Mo2WPt6Ni3 (Cmmm, orthorhombic) / rev-vdW-DF2 / calculated band gap: 0.00 eV
BaSr8Ca4, (100)-oriented film, around 7 Å in thickness, indices relative to the ordered structure's axes, outermost Ca exchanged for Eu / PBEsol / work function: 2.59 eV